tetragonal CaPt3P (calcium platinum phosphide) [P4/nmm], (201) face by r²SCAN → work function φ 4.53 eV
PtCoO2 delafossite(01-12) slab, no spin by r²SCAN → work function φ 4.99 eV
VGe2 [P6222], (0001) surface by GGA-PBEsol → work function φ 4.36 eV
MoBe4 [I4/mmm], (110) surface by r²SCAN → work function φ 4.73 eV
NbNiSi [Pnma], (001) surface, no spin by r2SCAN+rVV10 → work function φ 4.21 eV
trigonal Hf2Zr6N (hafnium zirconium nitride) [P-3m1], (10-10) face by r²SCAN → work function φ 3.56 eV
orthorhombic SrLaPt intermetallic [Pnma], (201) face by r2SCAN+rVV10 → work function φ 2.60 eV
DyTl3 [Pm-3m], (211) surface by r²SCAN → work function φ 3.72 eV
rhombohedral La2NBr2(0001) slab [R-3m] by r2SCAN+rVV10 → work function φ 4.75 eV
tetragonal Pr2InGe2 (praseodymium indium germanide) [P4/mbm], (310) face by r²SCAN → work function φ 3.35 eV
rhombohedral Cu3Ir3S8 (copper iridium sulfide) [R-3m], (0001) face by r²SCAN → work function φ 5.23 eV
cubic Ta3Ga2N (tantalum gallium nitride) [P4132], (211) face by GGA-PBEsol → work function φ 3.90 eV
cubic Au(211) slab [Fm-3m] by r²SCAN → work function φ 5.08 eV; vs observed: Au (Fm-3m): work function 5.31 eV (photoelectric)
orthorhombic TaNb2B4 (tantalum niobium boride) [Immm], (112) face by GGA-PBEsol → work function φ 4.40 eV
TiNb4C4 [C2/m], (001) surface by r²SCAN → work function φ 3.37 eV
Nb3Al [Cmcm], (110) surface by r²SCAN → work function φ 4.12 eV